First-principles data

| crystal | symmetry | system | functional | remark | result |
|---|---|---|---|---|---|
| monoclinic RhNiTa | C2 | - | HSE06 hybrid DFT | doubtful | electronic density of states near the Fermi level (within about 0.4 eV) 0.283 states/eV per atom |
| monoclinic AuCa$_2$Ge$_2$ | C2/m | (010)-oriented surface, 4.4-Å-thick slab | r2SCAN meta-GGA | - | electronic density of states near the Fermi level (within about 0.2 eV) 0.581 states/eV per atom |